In the lab, unstrained SiC (4H, P63mc) shows a hole mass of 1 m_e (density-of-states).
Q: What does GFN1-xTB (tight binding) give for 4H-carborundum [P63mc] (-1.5% biaxial strain parallel to (10-10), zero out-of-plane strain)?
A: The directionally averaged hole effective mass (harmonic mean) is 1.060 mₑ, the E(ε) − E(0) is 8.347 meV per atom and the mean in-plane stress (negative in compression) is -8.137 GPa.

Task: estimate the GGA-PBEsol result for SnWO5 [I4mm] (remark: doubtful).
Answer: directionally averaged hole effective mass (harmonic mean) 1.504 mₑ

Task: estimate the GGA-PBE result for potassium aluminium molybdate (KAlMo2O8) [P-3m1] ((0001) biaxial strain, ε = +1.2%) (remark: doubtful).
Answer: directionally averaged hole effective mass (harmonic mean) 2.877 mₑ

Task: estimate the WC result for YSc2AlN4 [Fmmm] (remark: doubtful: the gap is so narrow that the bands may be inverted).
Answer: directionally averaged hole effective mass (harmonic mean) 0.300 mₑ

Task: estimate the GLLB-SC result for Sn2Ge2SeTe3 [Cm] (under uniaxial strain of +1.5% in the [001] direction).
Answer: directionally averaged hole effective mass (harmonic mean) 0.316 mₑ

Task: estimate the r2SCAN meta-GGA result for ordered Si0.5Ge2.5N4 [I-4] ((001) biaxial strain, ε = -1%) (remark: doubtful).
Answer: directionally averaged hole effective mass (harmonic mean) 1.463 mₑ

Task: estimate the GGA-PBE result for Al2PAs [R3m].
Answer: directionally averaged hole effective mass (harmonic mean) 0.277 mₑ, Hill shear modulus 43.33 GPa, Young's modulus (Voigt–Reuss–Hill average) 108.9 GPa, single-crystal elastic constant C11 140.4 GPa and single-crystal elastic constant C12 46.08 GPa

Q: What does AM05 give for AgCuCl2 [P3m1] ((0001) biaxial strain, ε = +3.6%)?
A: The directionally averaged hole effective mass (harmonic mean) is 1.096 mₑ, the E(ε) − E(0) is 6.154 meV per atom and the mean in-plane stress (negative in compression) is 1.256 GPa.